Computed values

SrNi4Ge3 (No. 123) was studied in r²SCAN, where its net magnetic moment equals 0.0 μB per atom. Within r²SCAN, IrCdIn2 (No. 63) is found to have a net magnetic moment of 0.0 μB per atom. Within r2SCAN+rVV10, ScCr2VO6 (R3) is found to have a net magnetic moment of 0.0 μB per atom. SbTeI (No. 12) was studied in optB86b-vdW, where its net magnetic moment equals 0.0 μB per atom. K2TiF6 (Fm-3m) was studied in HSE06, where its net magnetic moment equals 0.0 μB per atom. Within r²SCAN, LiBSe2 (No. 122) is found to have a net magnetic moment of 0.0 μB per atom. Within r²SCAN, K2ReMnH6 (No. 225) is found to have a net magnetic moment of 0.0 μB per atom. NpVB4 (No. 65) was studied in r²SCAN, where its net magnetic moment equals 0.5 μB per atom.